At the r2SCAN+rVV10 level, initially bare α-Al2O3(0001) with 2.9 × 10¹⁴ O atoms/cm² each replaced by 2 Cl (1.37 nm² slab cell) (remark: a rebuilt layer, which a real surface needn't reach) shows a d(Cl-Al), mean for added Cl bonded to 1 Al of 2.085 Å.

At the LAK on r2SCAN geometries level, a Zn atom (neighbours O at 1.87, 1.89 and 1.91 Å; nearest metal Ga at 2.91 Å; 3.47 Å from the defect) at an O vacancy (charge +2; the missing O was bonded to 3 Ga; nearest metals Ga at 1.9 Å, Ga at 1.9 Å, Ga at 2.1 Å, Ga at 3.2 Å and Zn at 3.5 Å) in amorphous gallium zinc oxide with an atomic Ga:Zn ratio of 2:1 (remark: such values missed their lab check; a learned potential made the glass; includes a lasting rearrangement of the glass) shows a ⁶⁷Zn quadrupolar coupling constant C_Q of 54.1 MHz and a quadrupole asymmetry parameter η of 0.22.

According to harmonic transition-state theory on optB88-vdW//rev-vdW-DF2, the transfer of CH3CH(CH2)CH3 from adsorbed Al(CH3CH(CH2)CH3)F to the Al-terminated NiAl(100) surface leaving adsorbed AlF (remark: the same calculation in rev-vdW-DF2 missed its lab check on barriers; the saddle has no imaginary mode on a rigid slab; the barrier may be too low, as DFT didn't follow the whole path) has a base-10 logarithm of the forward reaction rate constant in s⁻¹ at 200 °C of 8.3, a base-10 logarithm of the forward reaction rate constant in s⁻¹ at 300 °C of 9.0, a base-10 logarithm of the forward reaction rate constant in s⁻¹ at 400 °C of 9.5 and a log10(k_rev/s⁻¹) at 300 °C, per site at unit coverages of 5.2.

At the r²SCAN level, a Hf-on-Al substitution next to a Li-on-Al substitution in AlN (aluminium nitride) (charge -1, atom: Li with 4 N at 1.98 to 2.08 Å, part of the defect) shows a ground-state Bader charge of Li of 0.83 e.

At the RPBE//rev-vdW-DF2 level, the loss of H from Rh(acac)(CO)2* to give Rh(CH3C(O)CHC(CH2)O)(CO)2* and H* on Rh(211) precovered by CO at 7.3 per nm² (1.78 nm² cell, acac: acetylacetonate) (remark: the barrier may be too high, as the path starts above the reactants' lowest state; it binds differently on the clean surface) shows a transition-state energy relative to that on the clean surface, both referenced to the gas phase of 3.22 eV.

At the HSE06 on r2SCAN geometries level, an excess Ir atom in non-crystalline CaMgSi2O6 (q = +2 e, Fermi level in mid-gap, arithmetic mean over the global-minimum sites of the cells) (remark: not checked against measurements; a learned potential made the glass) shows a solution energy (atomic Ir reference) of -2.85 eV.

According to r²SCAN, Mn occupying Al sites at the coincidence-lattice interface of NiAl(110) against Ta-terminated TaN(0001) (WC structure) (1 solute per 1.51 nm², 13:20 surface unit cell match, twist angle 16.1°, TaN strain 1.5% and -0.6%) (remark: this method missed its lab check; an idealized interface, with no sites tried inside the TaN; the host has moments that may be an artifact; the conductor would break within itself first) has a Rice-Wang change in cleavage work per impurity atom (negative when embrittling), impurity left on the TaN side of the cleaved interface of 1.88 eV and a segregation-induced change in W_sep per unit area (solute staying on the TaN fracture surface) of 0.20 J/m2.

According to harmonic transition-state theory on rev-vdW-DF2, the reaction Hdmap* → dmap* + H* on Al/Cu-terminated η2-CuAl(001) (axes b < c < a) (Hdmap: 1-dimethylamino-2-propanol, dmap: 1-dimethylamino-2-propoxide) (remark: this method missed its lab check on barriers) has a base-10 logarithm of the forward reaction rate constant in s⁻¹ at 200 °C of 11.3, a base-10 logarithm of the forward reaction rate constant in s⁻¹ at 300 °C of 11.5, a base-10 logarithm of the forward reaction rate constant in s⁻¹ at 400 °C of 11.7, a log10(k_rev/s⁻¹) at 300 °C, per site at unit coverages of 1.2 and a log10 of the reactive sticking probability at 300 °C of 0.0.

According to ωB97M-V//r2SCAN+rVV10, the ligand transfer O* + Hacnac → O-H* + acnac* (acnac = 4-iminopent-2-en-2-olate), which hands acnac to a top Y atom (originally bonded to 5 O) on Y2O3 (bixbyite), (111) surface, no adsorbates (1.94 nm² slab cell) (remark: not checked against measurements; the ligand ends on another atom) has a reaction energy with the separated reactants as the zero of energy of -2.63 eV.

According to r2SCAN+rVV10, the removal of one surface atom as SiCl4(g) on initially adsorbate-free CoSi2(111) with an outermost Si-Co-Si trilayer, bearing 12.8 adsorbed Cl atoms per nm² (1.10 nm² slab cell) (remark: not checked against measurements; a rebuilt layer, which a real surface needn't reach; an upper bound) has a ΔE_removal at the most favorable site found, with any ligands drawn from the surface of 0.80 eV.

At the rev-vdW-DF2//r2SCAN+rVV10 level, the ligand transfer F* + PCl3 → Cl* + PFCl2, which hands Cl to a top Hf atom (originally bonded to 5 F and 3 O) on m-HfO2(-111) fluorinated to 18.3 F per nm² (1.31 nm² slab cell) (remark: r2SCAN+rVV10 missed its lab check on barriers; a lower path may exist; the starting site has a lower form; the surface is metastable, as it has a lower form) shows an activation energy E_a, referenced to the adsorbed state of 1.33 eV, a ΔE_TS (relative to the separated reactants) of 0.99 eV and a reverse activation energy from the adsorbed products of 0.64 eV.

According to DD-r2SCAN, a Mg-on-Ga substitution next to a Ga monovacancy in monoclinic gallia (on Ga bonded to 4 O at 1.84 Å on average and Ga bonded to 6 O at 2.00 Å on average, magnetization 2 μB per cell at charge -2 and 1 μB per cell at charge -3, not the lowest-energy form at charge -2) (remark: the pair isn't bound at some charges; an unsure charge correction; its two charges lie on unlike sites; such barriers missed their lab check, and real ones can be far lower) has a Marcus-theory energy barrier to electron capture, initial charge -2 of 0.37 eV.

At the HSE06 on r2SCAN geometries level, an O atom (bonded to 2 In and 2 Zn; 3.08 Å from the defect) at an O vacancy holding one H (charge -1; as H on metal; the missing O was bonded to 3 In and 1 Zn; nearest metals In at 2.0 Å, In at 2.1 Å, Zn at 2.4 Å, Zn at 3.2 Å and Zn at 3.2 Å) in amorphous indium gallium zinc oxide with an atomic ratio of In:Ga:Zn = 2:1:3 (remark: such values missed their lab check; a learned potential made the glass; it may ionize in a larger cell; metals trap two of the electrons, and in HSE06 such forms are almost never as stable as charge +1; includes a lasting rearrangement of the glass; the sign means little, as η is near 1) shows a ¹⁷O quadrupolar coupling constant C_Q of -3.06 MHz.

At the binary-encounter-Bethe (BEB) theory on G0W0 levels//ωB97X-D3(BJ) level, gaseous tfac (name: the neutral radical of the trifluoroacetylacetonato ligand) (remark: not checked against measurements) shows a total cross section for ionization by electron impact at 100 eV of 15.8 Å², a total cross section for ionization by electron impact at 200 eV of 13.8 Å², a total cross section for ionization by electron impact at 500 eV of 8.77 Å² and a total cross section for ionization by electron impact at 1000 eV of 5.49 Å².

At the HSE06 level, a Bi-on-Al substitution in Ga7AlAs8 in F-43m (atomically ordered alloy) shows an emission FWHM at 300 K for hole capture in charge state 0 of 0.22 eV.

According to HSE06-D3(BJ)//r2SCAN+rVV10, a neutral C atom on Si's site in clean Si(001)-2×1, strained by +3.0% in its plane (2.51 nm² cell) (remark: a bare dimer is flat rather than buckled in some state; its electronic state is in doubt; its k-points omit Γ, so the gap may be too wide; on this stretched face a flat dimer may be lower) has a calculated E_g with C in the top atomic plane of the slab of 0.57 eV, an E_HOMO (vs. vacuum), C in the first atomic layer of -5.20 eV, a LUMO of the slab with C in the top atomic layer vs. vacuum of -4.63 eV, a calculated HOMO–LUMO gap of the slab, surface states included, C in the second layer of 0.55 eV, an E_HOMO (vs. vacuum), C in the first subsurface atomic layer of -5.21 eV and a lowest unoccupied level of the slab with carbon in the second atomic layer, relative to vacuum of -4.65 eV.